Simulation summary

[HSE] beta-N4Si3 (P6_3/m, No. 176), pair made of the nitrogen vacancy and oxygen on the nitrogen site, first N site 3-coordinate by Si, mean 1.73 Å, second N site 3-coordinate by Si, mean 1.74 Å, spin-only moments 0 μB (charge -2) and 1 μB (charge -3) (remark: such values missed their lab check): emission width at 0 K (hole capture at charge -3) = 0.55 eV
[DD-r2SCAN] alpha-Al2O3 (R-3c), Tc on Al's site, net spin 1 μB at charge -1 and 0 μB at charge -2 (remark: a lower electronic state was found; such values missed their lab check): emission width at 0 K (hole capture at charge -2) = 0.74 eV
[HSE] zinc-blende AsGa (F-43m, No. 216), pair made of the arsenic vacancy and nitrogen on the arsenic site, N↑ − N↓ equivalent to 0 μB at q = +3 and 1 μB at q = +2 (remark: one charge is never the lowest (negative U); such values missed their lab check): emission width at 0 K (electron capture at charge +3) = 0.12 eV
[HISS] wurtzite GaN, pair made of a fluorine interstitial defect and iron on the gallium site, N↑ − N↓ equivalent to 4 μB at q = 0 and 5 μB at q = -1 (remark: the same atoms are lower as another defect; such values missed their lab check): emission width at 0 K (electron capture at charge 0) = 0.53 eV
[HSE] 4H-SiC (P63mc), Ge on Si's site next to Mg on Si's site, on the hexagonal site of Si and the quasi-cubic site of Si, net spin 3 μB at charge +1 and 2 μB at charge 0 (remark: the pair isn't bound at some charges; such values missed their lab check): emission width at 0 K (electron capture at charge +1) = 0.33 eV
[HISS] alpha-quartz GeO2, oxygen vacancy, overall spin moment 1 μB when the defect charge is +1, 0 μB when it is 0, metastable arrangement when it is 0 (remark: one charge is never the lowest (negative U); such values missed their lab check): emission width at 0 K (electron capture at charge +1) = 0.54 eV, emission width at 0 K (hole capture at charge 0) = 0.54 eV
[DD-r2SCAN] diamond cubic Si (Fd-3m), Zn on Si's site next to interstitial Si, net spin 0 μB at charge +2 and 1 μB at charge +1 (remark: it has rearranged away from the named sites; such values missed their lab check): emission width at 0 K (electron capture at charge +2) = 0.05 eV, emission width at 0 K (hole capture at charge +1) = 0.05 eV
[HSE] wurtzite OZn (P6_3mc, No. 186), pair made of the oxygen vacancy and sodium on the zinc site, N↑ − N↓ equivalent to 1 μB at q = 0 and 0 μB at q = -1 (remark: one charge is never the lowest (negative U); such values missed their lab check): emission width at 0 K (hole capture at charge -1) = 0.39 eV
[r²SCAN] cubic Y2O3 (Ia-3), Sb on Y's site, on the Y site with 6 O neighbours at a mean 2.28 Å, net spin 0 μB at charge 0 and 1 μB at charge -1, in a metastable form at charge 0 (remark: one charge is never the lowest (negative U); one vibration describes it poorly; the host also self-traps holes; such values missed their lab check): emission width at 0 K (hole capture at charge -1) = 0.45 eV
[DD-r2SCAN] wurtzite AlN (P63mc), K on Al's site, net spin 1 μB at charge -1 and 0 μB at charge -2 (remark: such values missed their lab check): emission width at 0 K (electron capture at charge -1) = 0.55 eV, emission width at 0 K (hole capture at charge -2) = 0.51 eV
[HSE] cubic diamond (C), substitutional nitrogen dopant, N↑ − N↓ equivalent to 0 μB at q = +1 and 1 μB at q = 0 (remark: such values missed their lab check): emission width at 0 K (hole capture at charge 0) = 0.56 eV
[r²SCAN] zinc-blende InP (F-43m, No. 216), osmium on the indium site, N↑ − N↓ equivalent to 0 μB at q = +1 and 1 μB at q = 0 (remark: such values missed their lab check): emission width at 0 K (hole capture at charge 0) = 0.13 eV
[r²SCAN] diamond-cubic Ge, pair made of an oxygen interstitial defect and a monovacancy, N↑ − N↓ equivalent to 1 μB at q = -1 and 0 μB at q = -2 (remark: such values missed their lab check): emission width at 0 K (hole capture at charge -2) = 0.08 eV
[DD-r2SCAN] HfO4Zr (Pc, No. 7), pair made of the oxygen vacancy and gallium on the hafnium site, O site, 2 Hf + 1 Zr neighbours at a mean 2.11 Å, net moment 1 μB at charge 0 and 0 μB at charge -1 (remark: one charge is never the lowest (negative U); one vibration describes it poorly; the host also self-traps holes; such values missed their lab check): emission width at 0 K (hole capture at charge -1) = 0.47 eV
[HISS] hexagonal La2O3, carbon on the oxygen site, overall spin moment 0 μB when the defect charge is +6, 1 μB when it is +5, metastable arrangement when it is +6 (remark: one charge is never the lowest (negative U); an unsure charge correction; such values missed their lab check): emission width at 0 K (electron capture at charge +6) = 0.42 eV
[HISS] GaInO4Zn (P2/m, No. 10), pair made of a zinc antisite on the gallium site and nitrogen on the oxygen site, with an ordered cation distribution, O site with local environment 2 Ga + 2 Zn, mean neighbour distance 1.99 Å, net spin moment 2 μB when the charge is +2 and 1 μB when it is +1, in a metastable geometry when it is +1 (remark: one charge is never the lowest (negative U); such values missed their lab check): emission width at 0 K (hole capture at charge +1) = 0.53 eV